First-principles data

When the reaction MoCl5 → MoCl4* + Cl* at a full inhibitor layer of octylphosphonic acid (bound by OctPO3H2 → PC8H18O3* + ½ H2; 5.4 per nm²) on bare W(110) (1.48 nm² cell) is calculated with optB88-vdW//r2SCAN+rVV10 (remark: not checked against measurements; an inhibitor lifts off the surface, over an unknown barrier; from a constrained structure, not a true saddle; includes a rearrangement of the surface; the inhibitors move aside, over an unknown barrier; the top may be a constrained point on the way into the layer), the apparent barrier (transition state vs. separated reactants) is 0.68 eV and the ΔE‡ shift of the TS level by the inhibitor (inhibited − uninhibited, best site on each) is 6.68 eV.

When the reaction Hf(MeCp)2Me2 → Hf(MeCp)Me2* + MeCp* (Hf(MeCp)2Me2 = dimethylbis(methylcyclopentadienyl)hafnium) at a full inhibitor layer of butanethiol (bound by BuSH → C4H9S* + ½ H2; 5.7 per nm²), less one molecule per cell, on bare ruthenium(0001) (1.57 nm² supercell) is calculated with r2SCAN+rVV10 (remark: not checked against measurements; from a constrained structure, not a true saddle), the apparent barrier (transition state vs. separated reactants) is 4.84 eV, the activation barrier from the adsorbed state is 5.54 eV and the ΔE‡ shift of the TS level by the inhibitor (inhibited − uninhibited, best site on each) is 7.77 eV.